Simulation summary

Within r²SCAN, cubic sodium tantalum oxide (Pm-3m, No. 221) (+1% biaxial strain in the (001) plane) (remark: doubtful) is found to have an effective mass of electrons of 0.43 m_0.